Crystal  System  Functional  Remark  O 1s BE shift (initial state only) vs. mean O BE of the defect-free film [eV]
low-density amorphous structure of InGaZnO4 at 4.75 grams per cubic centimetre  O atom (neighbours Zn at 1.84 Å (which has 3 O), Zn at 1.85 Å (4 O), Zn at 1.96 Å (4 O)), pristine structure from quench run 6  r2SCAN meta-GGA  not checked against measurements; a learned potential made the glass  -0.29